Computed values

With DFT-HSE06, we obtain for Cr(Ga) in hexagonal gallium(III) nitride (charge +1, spin 1, about C3v symmetry, nucleus: Ga with 4 N at 1.94 to 1.99 Å, 3.2 Å from the atom with the most spin, mean of 3 alike) an e²qQ/h for ⁶⁹Ga of 13.9 MHz, an EFG asymmetry parameter η of 0.29, a spin density integrated over the atom's Voronoi cell of 0.006 electrons, a N_s↑ − N_s↓ in the atom's PAW sphere of 0.002 electrons and a N_p↑ − N_p↓ in the atom's PAW sphere of 0.004 electrons.